Within DFT (r2SCAN), the (001) surface of YHfSi (space group I4/mmm) is found to have a surface energy per unit area of 0.92 J/m². Within DFT (r2SCAN), LuPtGa (space group Pnma) is found to have a formation energy per atom of -1.18 eV/atom. Al2O3: α-Al2O3 with 1 Hf and 1 Mg added, and 3 Al removed, in charge state −1, structure e86e13 was studied in DFT (r2SCAN), where its total energy change from the initial state equals 0.29 eV. Within DFT (r2SCAN), CdRh2S4 (space group Fd-3m) is found to have a mean atomic volume of 18.9 Å³/atom.